| Compound | System | Functional | Remark | Result |
|---|---|---|---|---|
| bare Si(111), with adatoms and rest atoms (2×2) | surface Si atom (bonded to 4 Si; 1.8 Å below the surface's top heavy atom; one of 9 alike) | r2SCAN ΔSCF on r2SCAN+rVV10 geometries | the real surface's full reconstruction is left out | EB(Si 2p3/2) (E_vac = 0, calibrated to one experimental line) 104.14 eV; Si 2p3/2 chemical shift referenced to the substrate's own Si 2p3/2 line 0.06 eV; initial-state component of the Si 2p3/2 binding energy shift with respect to the substrate line 0.07 eV; final-state term of ΔEB(Si 2p3/2) relative to the substrate peak -0.01 eV |
| uncovered (111) face of CoSi2 with a terminal silicon–cobalt–silicon trilayer | surface Si atom (bonded to 4 Co and Si, and to Ti of the adsorbate; 1.5 Å below the adsorbate-free surface's top heavy atom) beside reacted TiCl4 (split into Cl3Ti (on Co and Si) and Cl (on Co and Si)), adsorbate coverage of 0.91 per nm² | RPBE ΔSCF on r2SCAN+rVV10 geometries | its lab check passed, but had no case like this; other products may be lower | Si 2p3/2 core-electron binding energy (CEBE) from EF on a scale anchored to one measured line 99.62 eV; Si 2p3/2 chemical shift referenced to the substrate's own Si 2p3/2 line 0.13 eV |